First-principles data

amorphous InGaZnO_x (In/Ga/Zn molar ratio 1/3/2), nearest metal to an H on metal at an O vacancy holding one H (charge -1; with two electrons trapped on metals) by r2SCAN ΔSCF (remark: not checked against measurements; a learned potential made the glass; without the cell's charged background, about 0.2 eV higher per unit of positive charge; some sites may ionize in a larger cell; some sites aren't minima in HSE06; some sites include a lasting rearrangement of the glass; most sites are probably less stable than at charge +1) -> Zn 2p binding energy minus its mean value in the defect-free film (averaged over 6 Zn sites) -0.03 eV, min. ΔBE(Zn 2p) (6 Zn sites, vs. mean Zn BE of the defect-free film) -0.33 eV, ΔBE(Zn 2p) relative to the Zn mean in the defect-free film (max of 6 Zn sites) 0.20 eV
tungsten disilicide (WSi2) (space group I4/mmm), freestanding 1.06-nm-diameter nanowire oriented along the [100] direction, wire stoichiometry W7Si14, 21 atoms in the 1D unit cell by r2SCAN (remark: magnetic here, unlike the bulk, perhaps spuriously) -> average bond length change upon relaxation from the ideal cut -1.3 %, maximum internuclear distance across the wire 10.1 angstrom